Q: What does PBEsol+D3(BJ) give for rhombohedral SrCaNH (R3m)?
A: The V/N is 16.6 Å³ per atom.